Compound  Theory  Distance to the nearest Rh atom (at its lowest site) [Å]  Height above the clean surface's outermost atom (at its lowest site) [Å]  Bader charge (at its lowest site) [e]  Magnitude of its Hirshfeld spin moment (at its lowest site) [μB]  Energy in the hcp hollow less that in the fcc hollow [eV]
single Au atom adsorbed on Rh(111) at a biaxial strain of −1.5%  DFT (PBEsol)  2.64  2.15  -0.14  0.00  0.053